DFT results

Task: estimate the DFT-r2SCAN result for TiNbGe<sub>2</sub>As<sub>2</sub> [P4mm, no. 99].
Answer: average QTAIM charge of Ti 1.42 e, average QTAIM charge of Nb 1.23 e, average QTAIM charge of Ge -0.47 e and average QTAIM charge of As -0.86 e